## MnGa2TeS3 [P1]
r2SCAN results
energy above the hull (EAH): 34 meV per atom
cohesive energy: 3.65 eV atom⁻¹
mass per unit volume: 4.07 g/cm^3
formation energy per atom including spin-orbit coupling: -0.781 eV atom⁻¹

## orthorhombic Co1 Cu1 S4 Ti1 [Imma]
r2SCAN results
ε<sub>2</sub> at 0.5 eV excluding the intraband (Drude) term: 14
ε<sub>2</sub> at 0.75 eV excluding the intraband (Drude) term: 16
ε<sub>2</sub> at 1 eV excluding the intraband (Drude) term: 13
ε<sub>2</sub> at 1.25 eV excluding the intraband (Drude) term: 9.1
ε<sub>2</sub> at 1.5 eV excluding the intraband (Drude) term: 9.5
ε<sub>2</sub> at 2 eV excluding the intraband (Drude) term: 14

## monoclinic Br4 Co1 Cs1 Rb1 [P2<sub>1</sub>/m]
HSE06 results
calculated band gap E<sub>g</sub>: 4.21 eV

## monoclinic Hf2 N6 Ti3 Zr1 [C2/m]
r2SCAN results
ρ × λ (worst axis): 8.65 ×10⁻¹⁶ Ω m²